Calculated properties

## amorphous In-Ga-Zn oxide (In:Ga:Zn = 1:4:1), O atom (bonded to 2 Ga and 1 Zn; 3.50 Å from the defect) at interstitial H (charge -1; as H on metal; nearest metals Ga at 1.6 Å, Zn at 2.4 Å, Ga at 2.8 Å, Zn at 2.9 Å and Ga at 3.0 Å)
HSE06 on r2SCAN geometries results
remark: such values missed their lab check; a learned potential made the glass; usually not the lowest form at this charge
¹⁷O C_Q: 5.78 MHz

## 4H-silicon carbide (space group P6₃mc), (C_Si–P_Si) defect complex, in its lowest form at each charge
HSE results
remark: not checked against measurements
(+/−) defect level above the top of the valence band: 2.97 eV
pressure coefficient of ε(+1/-1) − E_V: 18 meV/GPa
pressure coefficient of E_C − ε(+1/-1): -15 meV/GPa

## a regular Ge-Ge bond with added 2 H near the interface of GeO2 on Ge(001), 1.1 Å into the Ge from interface 1
HISS results
remark: one site in one model; one charge is only metastable; the passivant doesn't stay bonded at the defect; its depth differs with its charge; the same calculation in HSE06 missed its lab check
energy of the +1/0 charge transition level above the valence-band maximum of germanium: -0.22 eV

## gas-phase reaction In(OH)Cl₂ + H₂O → In(OH)₂Cl + HCl
collision-limit rate theory on PBE0-D3(BJ)//ωB97X-D3(BJ) results
remark: the same calculation in ωB97M-V missed its lab check on rates; no saddle was found, and the real rate may be far lower
upper bound on log10(k_∞/cm³ molecule⁻¹ s⁻¹) at 100 °C: -21.5
upper bound on log10(k_∞/cm³ molecule⁻¹ s⁻¹) at 200 °C: -19.0
upper bound on log10(k_∞/cm³ molecule⁻¹ s⁻¹) at 300 °C: -17.3
upper bound on log10(k_∞/cm³ molecule⁻¹ s⁻¹) at 400 °C: -16.1